HSE06+D3 predicts that (ICl3O)(Cl2) (Cm) has a net spin moment of 0.00 μB per atom.